compound & space group & functional & remark & result \\
\hline
Ho2Se3 & Fddd & r2SCAN+rVV10 & 4f levels left out & calculated E$_{g}$^dir 1.59 eV \\
copper iron vanadium oxide (Cu$_{3}$Fe$_{4}$V$_{6}$O$_{24}$) & P1, no. 1 & HSE06 & - & largest unsigned sphere-projected magnetic moment among iron sites 3.97 Bohr magnetons; largest unsigned sphere-projected magnetic moment among copper sites 0.76 Bohr magnetons; largest unsigned sphere-projected magnetic moment among oxygen sites 0.12 Bohr magnetons \\
Y12Co6Si & Im-3 & r2SCAN & - & closest Co–Co contact distance 2.15 Å; shortest Y–Co bond length 2.70 Å; shortest Y–Si bond length 3.44 Å \\
Sr-Ca-Pt compound SrCa$_{2}$Pt$_{2}$ & P4/mbm, no. 127 & r2SCAN & - & absorptive part of the interband relative permittivity at 0.5 eV 46; absorptive part of the interband relative permittivity at 0.75 eV 35; absorptive part of the interband relative permittivity at 1 eV 19; absorptive part of the interband relative permittivity at 1.25 eV 20; absorptive part of the interband relative permittivity at 1.5 eV 25; absorptive part of the interband relative permittivity at 2 eV 16 \\
WFe2Zn & Fm-3m & r2SCAN & - & average Bader volume per W atom 16.4 Å^3; average Bader volume per Fe atom 11.8 Å^3; average Bader volume per Zn atom 11.7 Å^3 \\
zirconium rhodium germanide (Zr$_{2}$Rh$_{5}$Ge) & Pbam, no. 55 & r2SCAN & - & cell volume per atom 15 A^3/atom \\
Y$_{6}$AsS$_{5}$ & C2/m, no. 12 & r2SCAN & - & average Bader volume per Y atom 15.4 Å^3; average Bader volume per As atom 31.6 Å^3; average Bader volume per S atom 27.3 Å^3 \\
C4H18B12 & C2/c & r2SCAN+rVV10 & - & average partial charge on carbon by Bader partitioning -0.93 e; average partial charge on hydrogen by Bader partitioning -0.38 e; average partial charge on boron by Bader partitioning 0.88 e \\
Ca-Mg-Pd compound CaMg$_{3}$Pd & Pnma, no. 62 & r2SCAN & - & L* (CIELAB colour) 92; CIELAB a* -1; yellowness (b*) 8; chroma C* 8 \\
AlInCu$_{2}$Se$_{3}$S & P1, no. 1 & GW (G0W0@r2SCAN) & - & Z$_{VBM}$ 0.70; quasiparticle weight at the conduction band minimum 0.78 \\
sodium copper zinc chloride (NaCuZn$_{2}$Cl$_{6}$) & C2/c, no. 15 & r2SCAN+rVV10 & - & electron DOS mass m$_{de}$ 0.42 m_0; conduction band effective density of states N$_{c}$ at 300 K 6.8e+18 per cm³; energy distance from the lowest conduction band to the next 1.21 eV; m$_{h}$ 25 m_0; m*$_{DOS}$,h 15 m_0; effective density of states in the valence band at 300 K 1.5e+21 per cm³ \\
strontium nickel germanide (Sr$_{2}$Ni$_{2}$Ge) & R$\bar{3}$m, no. 166 & r2SCAN+rVV10 & - & nickel 3d occupation number per atom 9.0; occupied Ni 3d band centre relative to E$_{F}$ -1.92 eV; germanium 4s occupation number per atom 1.5; occupied Ge 4s band centre relative to E$_{F}$ -9.45 eV; germanium 4p occupation number per atom 3.6; occupied Ge 4p band centre relative to E$_{F}$ -3.52 eV \\
Au-Zn compound Au$_{5}$Zn & P4/mmm, no. 123 & r2SCAN & - & bulk modulus B$_{0}$ 147 GPa \\
Ta-Fe compound Ta$_{3}$Fe & P4/mmm, no. 123 & r2SCAN & metallic, and in good metals electrons carry most of the heat & K/G 2.76; longitudinal sound velocity 4.44 km s⁻¹; transverse speed of sound 2.19 km s⁻¹; average sound velocity 2.46 km s⁻¹; T$_{D}$ 289 K; minimal lattice thermal conductivity (k$_{min}$) 0.76 W/(m·K) \\
Co3Ir & I4/mmm & r2SCAN & - & E$_{form}$ 0.0 eV atom⁻¹ \\
molybdenum oxytetrafluoride & P2$_{1}$/c, no. 14 & r2SCAN+rVV10 & - & hole effective mass along the b axis 22 m_0; m*$_{h}$ (∥ [10$\bar{1}$]) 28 m_0 \\